C [Fd-3m], Au on C's site, charge +1, spin 1, about C3v symmetry, nucleus: C with 4 C at 1.52 to 1.55 Å, 3.94 Å from the atom with the most spin, mean of 6 alike by HSE → isotropic HFCC for ¹³C 16.5 MHz, ¹³C anisotropic hyperfine parameter b (A∥ = a + 2b) 2.25 MHz, spin density integrated over the atom's Voronoi cell 0.034 electrons, site-projected net spin of s character (PAW sphere) 0.005 electrons, PAW-sphere p spin population of the atom 0.021 electrons
4H-silicon carbide [P63mc, hexagonal], S-S pair (S(C)–S(C)), 4H polytype, charge +1, spin 1/2, on the hexagonal site of C and the quasi-cubic site of C, about Cs symmetry, nucleus: C with 4 Si at 1.84 to 1.89 Å, 1.84 Å from the atom with the most spin by DD-PBE0 on HSE06 geometries → isotropic HFCC for ¹³C 38.8 MHz, ¹³C anisotropic hyperfine parameter b (A∥ = a + 2b) 1.27 MHz, spin density integrated over the atom's Voronoi cell 0.031 electrons
hafnium oxide [Pca21, orthorhombic], C-N pair (C(O)–N(O)), charge 0, spin 1/2, on the O site with 4 Hf at a mean 2.18 Å and the O site with 4 Hf at a mean 2.18 Å, about C1 symmetry, nucleus: C with 1 N at 1.45 Å and 4 Hf at 2.18 to 2.57 Å, part of the defect and with the most spin by r²SCAN on HSE06 geometries (remark: the electron may be partly the host's own; in a test radical the isotropic part was over 25% off the all-electron value) → isotropic HFCC for ¹³C 90.8 MHz, ¹³C anisotropic hyperfine parameter b (A∥ = a + 2b) 53.8 MHz
boron nitride [F-43m, cubic], C-vacancy pair (C(N)–V(N)), charge +1, spin 1/2, about Cs symmetry, nucleus: C with 4 B at 1.49 to 1.62 Å, part of the defect, 4.1 Å from the atom with the most spin by PBEsol on HSE06 geometries → isotropic HFCC for ¹³C -0.32 MHz, ¹³C anisotropic hyperfine parameter b (A∥ = a + 2b) 5.25 MHz, spin density integrated over the atom's Voronoi cell 0.038 electrons
sapphire (alumina), C-vacancy pair (C(Al)–V(Al)), charge 0, spin 1, about C1 symmetry, nucleus: C with 3 O at 1.28 to 1.29 Å, part of the defect, 6.87 Å from the atom with the most spin by DD-PBE0 on HSE06 geometries (remark: the ground state is unsure) → isotropic HFCC for ¹³C 0.01 MHz, ¹³C anisotropic hyperfine parameter b (A∥ = a + 2b) 0.38 MHz, spin density integrated over the atom's Voronoi cell 0.000 electrons